First-principles data

Task: estimate the PBEsol+DMFT result for a neutral Ge-on-Co antisite in TiMnCoGe (F-43m) (32-atom cell).
Answer: largest lasting magnetic moment of any d shell in the paramagnetic regime 0.322 μ_B and largest instantaneous d-shell magnetic moment 1.851 μ_B

Q: What does DFT (PBEsol) give for the (100) surface of SrAu2SnS4 (I222) (16.2 Å film)?
A: The calculated electronic band gap is 0.90 eV.

Task: estimate the DFT (PBEsol) result for P on the Sb site (P(Sb)) in Ni9Zn2Sb (P4/mmm, no. 123) (1 in 4).
Answer: energy of substitution -0.57 eV

Task: estimate the HSE06 hybrid DFT result for a (010)-oriented slab of InAuZrTe3 (about 8 Å thick (on the ordered crystal's own axes)) (remark: doubtful).
Answer: calculated electronic band gap 0.22 eV

Q: What does N12 give for vanadium on the Hf site in HfNiP (Pnma, no. 62) (1 in 8)?
A: The density of states N(E) averaged over approximately EF ± 0.4 eV is 0.538 states/eV per atom.

Q: What does r2SCAN meta-GGA give for Co on the Rh site (Co(Rh)) in Mg3YRhNi7 (R3m, no. 160) (1 in 4)?
A: The density of states N(E) averaged over approximately EF ± 0.4 eV is 0.859 states/eV per atom, the spin polarisation of the electronic states near the Fermi level is -23.37 % and the maximum atom-resolved spin moment is 1.755 μ_B.

Task: estimate the r²SCAN+D4 result for a neutral O vacancy (4-fold site) in LiH3O2 (C2/m) (48-atom cell, from the pure elements) (remark: doubtful: it includes the strain energy of another functional's geometry).
Answer: formation energy E_f 4.06 eV

Task: estimate the HISS result for a (001)-oriented Pd5Ag2 surface (C2/c, no. 15) (10.7 Å film).
Answer: calculated electronic band gap 0.00 eV

Q: What does HSE06 hybrid DFT give for a (100)-oriented HfAgZn surface (P4/nmm, no. 129) (7.8 Å film)?
A: The electron work function is 3.75 eV.

Q: What does r²SCAN+SOC give for neutral Se on the Ni site (Se(Ni)) in a sheet of nickel diselenide (36-atom cell, Se-rich) (remark: doubtful: it includes the strain energy of another functional's geometry)?
A: The formation energy E_f is 1.01 eV.

Task: estimate the r²SCAN+SOC result for the (10-10) surface of MnSe (P63mc) (3.6 Å film) (remark: not the ground state; doubtful: it includes the strain energy of another functional's geometry).
Answer: surface energy 0.38 J/m²

Q: What does WC give for the (0001) surface of Ba3CrN3 (P63/m) (8.1 Å film)?
A: The electron work function is 1.37 eV.

Q: What does r2SCAN meta-GGA give for Cu2HgGeTe4 (Fmm2, no. 42)?
A: The V/N is 28.7 Å^3/atom.

Q: What does HSE06+D3(BJ) give for a 2D form of La2PbI2 (P-3m1, no. 164) (2 layers)?
A: The VBM depth below vacuum is 4.60 eV.

Task: estimate the DFT (PBEsol) result for Fe on the Mo site (Fe(Mo)) in ZrWMo2S8 (P-6m2, no. 187) (1 in 6) (remark: doubtful: it includes the strain energy of another functional's geometry).
Answer: energy of substitution 2.94 eV

Task: estimate the HSE06 hybrid DFT result for a neutral Ge-on-Pd antisite (4-fold site) in CaPd2GeSi (P4/nmm) (40-atom cell).
Answer: density of states N(E) averaged over approximately EF ± 0.4 eV 0.334 states/eV per atom

Q: What does r²SCAN+SOC give for a (001)-oriented ScPtAl surface (Pnma, no. 62) (11.3 Å film)?
A: The electron work function is 3.59 eV.

Q: What does HSE06 hybrid DFT give for the (010) surface of SrCuMnTe3 (P21/m) (8.3 Å film) (remark: doubtful: it includes the strain energy of another functional's geometry)?
A: The surface energy is 0.33 J/m².

Q: What does SOGGA give for Co3ZnC (Pm-3m, no. 221)?
A: The density of states N(E) averaged over approximately EF ± 0.4 eV is 0.987 states/eV per atom, the spin polarisation of the electronic states near the Fermi level is -28.90 % and the maximum atom-resolved spin moment is 0.368 μ_B.

Q: What does DFT (PBEsol) give for Hf on the In site (Hf(In)) (6-fold site) in Pt2In3 (P-3m1, no. 164) (1 in 18)?
A: The density of states N(E) averaged over approximately EF ± 0.4 eV is 0.276 states/eV per atom.

Q: What does DFT (PBEsol) give for ZrV4Ru5 (P4/mmm, no. 123)?
A: The minimum optical phonon frequency ω_min at the Γ point (imaginary modes negative) is 58.44 1/cm.

Q: What does mBEEF give for As on the C site (As(C)) in RbAgC2 (P4/mmm, no. 123) (1 in 16)?
A: The calculated largest gap near EF is 1.599 eV and the calculated E_LUMO − E_HOMO is 0.586 eV.

Task: estimate the optB88-vdW result for Lu substituting for Ta (site 2 of 2) in 4Hb-TaSe2 (P63/mmc) (1 in 12) (remark: doubtful: it includes the strain energy of another functional's geometry).
Answer: energy of substitution -0.94 eV

Task: estimate the HSE06 hybrid DFT result for In2Al3P2As3 (C2, no. 5).
Answer: lattice parameter along the a axis 12.82 Å, lattice constant b 5.761 Å, length of lattice vector c 9.093 Å, density 4.162 g/cm^3, average nearest-neighbor distance 2.445 Å and β angle of the conventional unit cell 134.8 degrees

Task: estimate the mBEEF result for a neutral Al-on-Mo antisite (next to 12 Al) in Mo2RuAl5 (P4/mmm) (32-atom cell, from the pure elements) (remark: doubtful: it includes the strain energy of another functional's geometry).
Answer: formation energy E_f 0.93 eV

Q: What does r2SCAN meta-GGA give for a (101)-oriented palladium(II) selenide surface (P4_2/mmc, no. 131) (6.3 Å film)?
A: The surface energy is 0.52 J/m².

Q: What does DFT-LDA give for Cd on the Si site (Cd(Si)) (12-fold site) in C49 titanium disilicide (1 in 20) (remark: doubtful: it includes the strain energy of another functional's geometry)?
A: The energy of substitution is 1.54 eV.

Task: estimate the r2SCAN meta-GGA result for Al2PBi (I-42d, no. 122).
Answer: calculated electronic band gap 1.20 eV

Q: What does DFT (PBEsol) give for Bi on the Pb site (Bi(Pb)) (6-fold site) in tetragonal red lead (1 in 12)?
A: The calculated E_LUMO − E_HOMO is 0.000 eV.

Q: What does PBEsol+DMFT give for BaCaCoN2 (C2/m, no. 12)?
A: The largest lasting magnetic moment of any d shell in the paramagnetic regime is 1.002 μ_B and the largest instantaneous d-shell magnetic moment is 1.660 μ_B.

Q: What does SCAN give for a (10-10)-oriented Ba2SrS3 surface (P-3m1, no. 164) (7.6 Å film)?
A: The CBM depth below vacuum is 2.38 eV.

Q: What does rVV10 give for a neutral Te vacancy (site 1 of 4) in TiMo3Te8 (P-6m2) (36-atom cell)?
A: The density of states N(E) averaged over approximately EF ± 0.4 eV is 0.430 states/eV per atom.